{"compound": "Al3Sc", "space_group": "Pm-3m, #221", "system": "L1₂ structure, shear on (001) along [100], all other stresses relaxed", "method": "r²SCAN", "ΔV/V_0 at shear strain γ = 1.4% [%]": 0.0, "ΔV/V_0 at shear strain γ = 3.5% [%]": 0.1, "ΔV/V_0 at shear strain γ = 7% [%]": 0.5, "ΔV/V_0 at shear strain γ = 10.5% [%]": 1.2, "ΔV/V_0 at shear strain γ = 14% [%]": 2.2, "ΔV/V_0 at shear strain γ = 17.5% [%]": 3.3}
{"compound": "AlN", "space_group": "P63mc, #186", "system": "periodically ordered alloy containing 1 Sn_Al per 8 Al lattice sites, wz-Al7SnN8, charge-neutral, SG Cm, stretched along [0001] under uniaxial stress conditions", "method": "r²SCAN", "remark": "the cell distorts with no load, and only one orientation of that was followed", "ΔV/V_0 at 1% tensile strain [%]": 0.6, "ΔV/V_0 at 2.5% tensile strain [%]": 1.5, "ΔV/V_0 at 5% tensile strain [%]": 3.2, "ΔV/V_0 at 7.5% tensile strain [%]": 5.0, "ΔV/V_0 at 10% tensile strain [%]": 7.0, "ΔV/V_0 at 11.2% tensile strain [%]": 8.1}
{"compound": "WC", "space_group": "P-6m2, #187", "system": "WC-type phase, under pure shear stress on (11-20) along [0001]", "method": "r²SCAN", "ΔV/V_0 at shear strain γ = 21% [%]": 3.6, "ΔV/V_0 at shear strain γ = 24.5% [%]": 4.8, "ΔV/V_0 at shear strain γ = 28% [%]": 6.0}
{"compound": "AuSn", "space_group": "P63/mmc", "system": "NiAs-type structure, in shear on (0001) along [1-100], other stresses relaxed", "method": "r²SCAN", "ΔV/V_0 at shear strain γ = 1.4% [%]": 0.0, "ΔV/V_0 at shear strain γ = 3.5% [%]": 0.1, "ΔV/V_0 at shear strain γ = 7% [%]": 0.3, "ΔV/V_0 at shear strain γ = 10.5% [%]": 0.7, "ΔV/V_0 at shear strain γ = 12.2% [%]": 1.0, "ΔV/V_0 at shear strain γ = 13% [%]": 1.1}
{"compound": "Ru", "space_group": "Fm-3m, #225", "system": "pure shear stress on the (001) plane in the [100] direction", "method": "r²SCAN", "remark": "past the first instability in r2SCAN", "ΔV/V_0 at shear strain γ = 22.8% [%]": 4.1, "ΔV/V_0 at shear strain γ = 23.6% [%]": 4.3, "ΔV/V_0 at shear strain γ = 24.5% [%]": 4.6}
{"compound": "TiB2", "space_group": "P6/mmm", "system": "AlB2-type structure, in tension along [2-1-10], other stresses relaxed", "method": "r²SCAN", "ΔV/V_0 at 1% tensile strain [%]": 0.7, "ΔV/V_0 at 2.5% tensile strain [%]": 1.8, "ΔV/V_0 at 5% tensile strain [%]": 3.8, "ΔV/V_0 at 7.5% tensile strain [%]": 5.7, "ΔV/V_0 at 10% tensile strain [%]": 7.7, "ΔV/V_0 at 12.5% tensile strain [%]": 9.7}
{"compound": "Pt", "space_group": "Fm-3m, #225", "system": "pure shear stress on the (110) plane in the [1-10] direction", "method": "r²SCAN", "remark": "a lower, probably false magnetic state was set aside; past the first instability in r2SCAN", "ΔV/V_0 at shear strain γ = 21% [%]": 0.9, "ΔV/V_0 at shear strain γ = 22.8% [%]": 0.9, "ΔV/V_0 at shear strain γ = 24.5% [%]": 1.0}
{"compound": "PtAl2", "space_group": "Fm-3m", "system": "fluorite-type structure, in shear on (111) along [-1-12], other stresses relaxed", "method": "r²SCAN", "ΔV/V_0 at shear strain γ = 1.4% [%]": 0.0, "ΔV/V_0 at shear strain γ = 3.5% [%]": 0.0, "ΔV/V_0 at shear strain γ = 7% [%]": 0.0, "ΔV/V_0 at shear strain γ = 8.8% [%]": -0.1}
{"compound": "NiAl3", "space_group": "Pnma, #62", "system": "cementite-type structure, axes c < a < b, in shear on (010) along [001], other stresses relaxed", "method": "r²SCAN", "ΔV/V_0 at shear strain γ = 1.4% [%]": 0.0, "ΔV/V_0 at shear strain γ = 3.5% [%]": 0.0, "ΔV/V_0 at shear strain γ = 7% [%]": 0.2, "ΔV/V_0 at shear strain γ = 10.5% [%]": 0.6, "ΔV/V_0 at shear strain γ = 14% [%]": 1.1, "ΔV/V_0 at shear strain γ = 15.8% [%]": 1.4}
{"compound": "NbAl3", "space_group": "I4/mmm", "system": "D022 structure, in shear on (001) along [010], other stresses relaxed", "method": "r²SCAN", "ΔV/V_0 at shear strain γ = 21% [%]": 3.6}
{"compound": "Zr", "space_group": "P63/mmc, #194", "system": "pure shear stress on the (10-10) plane in the [-12-10] direction", "method": "r²SCAN", "ΔV/V_0 at shear strain γ = 1.4% [%]": 0.0, "ΔV/V_0 at shear strain γ = 3.5% [%]": 0.0, "ΔV/V_0 at shear strain γ = 5.2% [%]": 0.0, "ΔV/V_0 at shear strain γ = 6.1% [%]": 0.0, "ΔV/V_0 at shear strain γ = 7% [%]": 0.0, "ΔV/V_0 at shear strain γ = 7.9% [%]": 0.0}
{"compound": "MgAl2O4", "space_group": "Fd-3m", "system": "spinel structure, in shear on (111) along [1-10], other stresses relaxed", "method": "r²SCAN", "remark": "past the first instability in r2SCAN", "ΔV/V_0 at shear strain γ = 45.5% [%]": 0.3}
{"compound": "TaSi2", "space_group": "P6222, #180", "system": "C40 structure, (0001)[01-10] shear, all other stress components relaxed", "method": "r²SCAN", "ΔV/V_0 at shear strain γ = 1.4% [%]": 0.0, "ΔV/V_0 at shear strain γ = 3.5% [%]": 0.0, "ΔV/V_0 at shear strain γ = 7% [%]": 0.1, "ΔV/V_0 at shear strain γ = 10.5% [%]": 0.2, "ΔV/V_0 at shear strain γ = 14% [%]": 0.5, "ΔV/V_0 at shear strain γ = 17.5% [%]": 0.8}
{"compound": "In2O3", "space_group": "Ia-3, #206", "system": "bixbyite-type, [111] tensile loading, all other stress components relaxed", "method": "r²SCAN", "ΔV/V_0 at 13.3% tensile strain [%]": 5.7, "ΔV/V_0 at 15% tensile strain [%]": 6.7, "ΔV/V_0 at 17.5% tensile strain [%]": 8.5}
{"compound": "TaAl3", "space_group": "I4/mmm, #139", "system": "D022 structure, shear on (001) along [010] at a constant hydrostatic tension of 2 GPa, all other stress components relaxed, stress and strain measured from the hydrostatic state", "method": "r²SCAN", "remark": "past the first instability in r2SCAN", "ΔV/V_0 at shear strain γ = 21% [%]": 3.9, "ΔV/V_0 at shear strain γ = 24.5% [%]": 5.1, "ΔV/V_0 at shear strain γ = 28% [%]": 6.4, "ΔV/V_0 at shear strain γ = 29.7% [%]": 7.0, "ΔV/V_0 at shear strain γ = 31.5% [%]": 7.6, "ΔV/V_0 at shear strain γ = 33.2% [%]": 8.2}
{"compound": "CaO", "space_group": "Fm-3m, #225", "system": "under uniaxial tension along [111], all other stress components relaxed", "method": "r²SCAN", "remark": "past the first instability in r2SCAN", "ΔV/V_0 at 50% tensile strain [%]": 61.0}